Simulation summary

[r2SCAN] orthorhombic NiIr3Si2 (space group #26): EFG asymmetry (Ni) = 0.05
[r2SCAN+rVV10] monoclinic K2CeScS4 (space group #10): per-atom electron population of the occupied S(3p) states = 4.9, band center ε_3p − E_VBM of occupied S states = -3.43 eV
[r2SCAN] amorphous Sr0.8Si0.2O1.2 on 4H-SiC (remark: a learned potential made the glass): dielectric film density = 4.058 g/cm^3, electronic dielectric constant of the gate insulator = 2.974
[r2SCAN] tetragonal Zr2Pt2Al (space group #127): electric field gradient (EFG) Vzz at platinum nuclei = 31.4 ×10²¹ V/m², EFG asymmetry (Pt) = 0.24